DFT results

Within TASK, V_O + N near the interface of a-Al2O3 on a-InGaZnO4 (z = 1.2 Å into amorphous Al2O3, with z = 0 at interface 1) (remark: one site in one model; shallow levels aren't counted; the passivant doesn't stay bonded at the defect; includes a wider rearrangement of the stack; a more oxidized form may be more stable; its depth differs with its charge) is found to have an equilibrium charge state for E_F = E_VBM of a-InGaZnO4 of 5 e.
interstitial oxygen near the interface between amorphous HfO2 and the underlying amorphous InGaZnO4 (distance 3.8 Å into a-HfO2 from interface 1, bonding: 3 Hf (q = +2), 1 Ga + 2 Hf + 1 In (q = -2)) was studied in hybrid DFT (HSE06) (remark: one site in one model; shallow levels aren't counted; a charge that is stable in HSE06 wasn't tried in r2SCAN; the defect moves or rebonds away from this site; its depth differs with its charge), where its equilibrium charge state for E_F = E_VBM of a-InGaZnO4 equals 2 e and its defect charge state with the Fermi level at the conduction band edge of amorphous InGaZnO4 equals -2 e.
C on O's site with added H near the interface of amorphous SiO2 on amorphous InGaZnO4 (model 2) (1.7 Å into the amorphous SiO2 from interface 1) was studied in HISS (remark: one site in one model; shallow levels aren't counted; the passivant doesn't stay bonded at the defect; a nearby site is lower; a lower state of another sort isn't counted; includes a wider rearrangement of the stack; a more oxidized form may be more stable), where its equilibrium charge state for E_F = E_VBM of a-InGaZnO4 equals 5 e.